Calculated properties

| Crystal | Symmetry | System | Functional | Largest long-lived d-shell local moment in the paramagnetic state [μ_B] | Largest equal-time local magnetic moment of any d shell [μ_B] |
|---|---|---|---|---|---|
| GdCuO3 | R-3c | substitutional Zn impurity at the Cu site (ZnCu), 1 in 8 | PBEsol+DMFT | 0.151 | 0.947 |